r²SCAN run on nickel monoaluminide (NiAl) [Pm-3m, no. 221], Co_Al center (remark: not checked against measurements) finished: formation energy relative to the most stable Co site in the extreme Ni-rich limit, where a native defect has zero formation energy = 0.01 eV, formation energy relative to the most stable Co site in the extreme Al-rich limit, where a native defect has zero formation energy = 2.06 eV, E_f − E_f,min for Co sites at mid-range chemical potentials = 1.03 eV
RPBE run on titanium disilicide (TiSi2) [Fddd, no. 70], Co_Si center, a < b < c axis setting (remark: not checked against measurements; it's magnetic in only some functionals) finished: formation energy relative to the most stable Co site in the extreme Ti-rich limit, where a native defect has zero formation energy = 0.00 eV, formation energy relative to the most stable Co site in the extreme Si-rich limit, where a native defect has zero formation energy = 3.91 eV, E_f − E_f,min for Co sites at mid-range chemical potentials = 1.39 eV
GGA-PBEsol run on niobium trialuminide (Al3Nb) [I4/mmm, no. 139], Co_Nb center, Al3Ti-type structure (remark: not checked against measurements) finished: formation energy relative to the most stable Co site in the extreme Al-rich limit, where a native defect has zero formation energy = 0.00 eV, formation energy relative to the most stable Co site in the extreme Nb-rich limit, where a native defect has zero formation energy = 1.75 eV, E_f − E_f,min for Co sites at mid-range chemical potentials = 0.00 eV
r²SCAN run on ruthenium aluminide (RuAl) [Pm-3m, no. 221], Co_Ru center (remark: not checked against measurements; it's magnetic in only some functionals) finished: formation energy relative to the most stable Co site in the extreme Ru-rich limit, where a native defect has zero formation energy = 0.55 eV, formation energy relative to the most stable Co site in the extreme Al-rich limit, where a native defect has zero formation energy = 0.00 eV, E_f − E_f,min for Co sites at mid-range chemical potentials = 0.00 eV
GGA-PBEsol run on scandium trialuminide (Al3Sc) [Pm-3m, no. 221], off-center Co on Sc's site (remark: not checked against measurements; it's magnetic in only some functionals) finished: formation energy relative to the most stable Co site in the extreme Al-rich limit, where a native defect has zero formation energy = 0.00 eV, formation energy relative to the most stable Co site in the extreme Sc-rich limit, where a native defect has zero formation energy = 2.77 eV, E_f − E_f,min for Co sites at mid-range chemical potentials = 1.08 eV
GGA-PBEsol run on zirconium disilicide (ZrSi2) [Cmcm, no. 63], off-center Co on Zr's site (remark: not checked against measurements) finished: formation energy relative to the most stable Co site in the extreme Zr-rich limit, where a native defect has zero formation energy = 3.37 eV, formation energy relative to the most stable Co site in the extreme Si-rich limit, where a native defect has zero formation energy = 0.00 eV, E_f − E_f,min for Co sites at mid-range chemical potentials = 0.63 eV
r²SCAN run on Ni2Al3 [P-3m1], Co on Ni's site (remark: not checked against measurements) finished: formation energy relative to the most stable Co site in the extreme Ni-rich limit, where a native defect has zero formation energy = 0.43 eV, formation energy relative to the most stable Co site in the extreme Al-rich limit, where a native defect has zero formation energy = 0.00 eV, E_f − E_f,min for Co sites at mid-range chemical potentials = 0.00 eV
GGA-PBEsol run on trimolybdenum silicide (Mo3Si) [Pm-3n, no. 223], Co_Mo center (remark: not checked against measurements; it's magnetic in only some functionals) finished: formation energy relative to the most stable Co site in the extreme Mo-rich limit, where a native defect has zero formation energy = 2.05 eV, formation energy relative to the most stable Co site in the extreme Si-rich limit, where a native defect has zero formation energy = 0.00 eV, E_f − E_f,min for Co sites at mid-range chemical potentials = 0.19 eV
r²SCAN run on nickel monosilicide (NiSi) [Pnma, no. 62], Co_Si center (remark: not checked against measurements) finished: formation energy relative to the most stable Co site in the extreme Ni-rich limit, where a native defect has zero formation energy = 0.20 eV, formation energy relative to the most stable Co site in the extreme Si-rich limit, where a native defect has zero formation energy = 4.41 eV, E_f − E_f,min for Co sites at mid-range chemical potentials = 2.31 eV